DFT results

A C atom (bonded to 3 H and Si; one of 3 alike) of intact adsorbed SiMe3(NMe2) on am-HfO₂ with a surface F concentration of 6.7 at./nm² (coverage 0.84 × 10¹⁴ cm⁻²) was studied in r2SCAN ΔSCF on r2SCAN+rVV10 geometries (remark: not checked against measurements; one small patch, and a learned potential made the glass; the surface is metastable, as it has a lower form), where its ΔEB(C 1s) relative to C bound to one Si and 3 H in gaseous (CH3)3SiN(CH3)2 equals 0.55 eV, its initial-state shift ΔE_init(C 1s) relative to C bonded to 3 H and Si in a free Me3SiNMe2 molecule equals 1.37 eV and its C 1s XPS shift, final-state part (ref. C bonded to 3 H and 1 Si in SiMe3(NMe2) gas) equals -0.82 eV.
Within PBEsol ΔSCF on r2SCAN+rVV10 geometries, a C atom (in C6H14NSi; bonded to 2 H, N and C; one of 2 alike) of the adsorbed product of the step O-H* + SiMe3(NC4H8) → O-SiMe2(NC4H8)* + CH4 on α-cristobalite SiO2(101) with 4.9 single silanols per nm² (coverage 0.61 per nm²) (remark: not checked against measurements; the product may have lower forms) is found to have a core-level C 1s binding-energy shift (relative to C bonded to 2 H, N and C in gaseous SiMe3(NC4H8)) of 0.05 eV.
Within PBEsol ΔSCF on r2SCAN+rVV10 geometries, a C atom (in C6H10; bonded to 3 H and C; one of 2 alike) of reacted 3-hexyne (inserted into a surface Si-Si bond) on (2×1)-reconstructed Si(100) surface with one Si–OH and one Si–H per dimer, all Si–OH on the same side of the row (coverage 0.85 × 10¹⁴ cm⁻²) (remark: not checked against measurements; other products may be lower) is found to have a core-level C 1s binding-energy shift (relative to C bonded to 3 H and C in gaseous hexyne) of -1.22 eV.
Within PBEsol ΔSCF on r2SCAN+rVV10 geometries, a C atom (in a molecule with no bond to the surface; bonded to 2 O and C) of intact adsorbed acetic acid on hydroxyl-covered (0001) face of alpha-Al₂O₃ bearing 15.3 bridged OH groups per square nanometre (coverage 0.73 × 10¹⁴ cm⁻²) (remark: not checked against measurements; less sure, as electrons probably drifted into a level that the hole pulls down) is found to have a chemical shift ΔEb of the carbon 1s binding energy relative to carbon bonded to 2 oxygen atoms and to carbon in AcOH vapour of -1.69 eV.
A C atom (bonded to 2 H and 2 C; 4.1 Å above the adsorbate-free surface's top heavy atom) of intact adsorbed Ru(EtCp)2 on Ir(111) surface with a 1/4 ML (2×2) oxygen overlayer in fcc hollow sites (coverage 0.98 × 10¹⁴ cm⁻²) was studied in RPBE ΔSCF on r2SCAN+rVV10 geometries (remark: not checked against measurements; partly dissociated, with a bond stretched by over 18%; the hole is probably overscreened in this small cell; a charge-transfer final state, so the main line may lie higher), where its core-level C 1s binding-energy shift (relative to C bonded to 2 H and 2 C in gaseous Ru(EtCp)2, after adding the adsorbate-free surface's work function) equals 1.02 eV.
A C atom (in C5H4; bonded to 2 C, and to 2 Mo of the surface) of the adsorbed product of the step C5H5* → C5H4* + H* (earlier: Cp is adsorbed alone) on Mo(110) (clean surface) (coverage 0.89 × 10¹⁴ cm⁻²) was studied in RPBE ΔSCF on r2SCAN+rVV10 geometries (remark: not checked against measurements; the product may have lower forms), where its core-level C 1s binding-energy shift (relative to C bonded to H and 2 C in gaseous CpH, 1.35 and 1.46 Å from its heavy neighbours, after adding the adsorbate-free surface's work function) equals -1.90 eV.
Within PBEsol ΔSCF on r2SCAN+rVV10 geometries, a C atom (bonded to 2 H, O and C) of intact adsorbed SiMe3(OEt) on Ru(0001) (clean surface) (coverage 0.99 × 10¹⁴ cm⁻²) (remark: not checked against measurements; at best metastable, as a reacted form is lower) is found to have a core-level C 1s binding-energy shift (relative to C bonded to 2 H, O and C in gaseous SiMe3(OEt), after adding the adsorbate-free surface's work function) of -0.69 eV.
A C atom (in C9H10O2Ru; bonded to O and Ru, and to N of the surface) of reacted RuCpEt(CO)2 (inserted into a surface Si-N bond) on amorphous Si3N4 with 4.3 NH2 and 4.3 NH per nm² (coverage 0.86 per nm²) was studied in r2SCAN ΔSCF on r2SCAN+rVV10 geometries (remark: not checked against measurements; one small patch, and a learned potential made the glass; the surface is metastable, as it has a lower form; other products may be lower), where its core-level C 1s binding-energy shift (relative to C bonded to O and Ru in gaseous RuCpEt(CO)2) equals -2.26 eV, its initial-state part of the C 1s shift (relative to C bonded to O and Ru in gaseous RuCpEt(CO)2) equals -0.72 eV and its final-state (screening) part of the C 1s shift (relative to C bonded to O and Ru in gaseous RuCpEt(CO)2) equals -1.54 eV.
A C atom (in C9H17N2Zr; bonded to 3 H and N; one of 4 alike) of reacted ZrCp(NMe2)3 (split into C9H17N2Zr (on O and Zn) and C2H6N (on Ga)) on bare amorphous InGaZnO₄ substrate (coverage 0.86 × 10¹⁴ cm⁻²) was studied in PBEsol ΔSCF on r2SCAN+rVV10 geometries (remark: not checked against measurements; one small patch, and a learned potential made the glass; other products may be lower), where its shift in C 1s binding energy from that of C bonded to 3 H and N in tris(dimethylamido)cyclopentadienylzirconium vapour equals 0.49 eV.
A C atom (in C2H6N; bonded to 3 H and N; 1.3 Å above the adsorbate-free surface's top heavy atom) of the adsorbed product of the step SiMe3(NMe2) → SiMe3* + NMe2* on clean monoclinic ZrO₂(1̄11) surface (coverage 0.75 × 10¹⁴ cm⁻²) was studied in HSE06 ΔSCF on r2SCAN+rVV10 geometries (remark: not checked against measurements; the product may have lower forms), where its ΔEB(C 1s) relative to C bound to one N and 3 H in gaseous (CH3)3SiN(CH3)2 equals -0.46 eV.
A C atom (bonded to H, 2 C and Ru, and to Ti of the surface; C-C 1.49 Å, C-Ru 2.23 Å, C-surface Ti 2.39 Å) of intact adsorbed RuCp2 on clean (001) face of TiSi₂ in the C54 structure (coverage 0.64 × 10¹⁴ cm⁻²) was studied in r2SCAN ΔSCF on r2SCAN+rVV10 geometries (remark: not checked against measurements; the thin slab distorts; the surface is metastable, as it has a lower form; partly dissociated, with a bond stretched by over 18%), where its C 1s core-electron binding energy shift (ΔCEBE) from C attached to H, 2 C and Ru in an isolated RuCp2 molecule after adding the work function of the surface without adsorbate equals -1.92 eV, its initial-state part of the C 1s shift (relative to C bonded to H, 2 C and Ru in gaseous RuCp2, after adding the adsorbate-free surface's work function) equals 0.33 eV and its final-state (screening) part of the C 1s shift (relative to C bonded to H, 2 C and Ru in gaseous RuCp2, after adding the adsorbate-free surface's work function) equals -2.25 eV.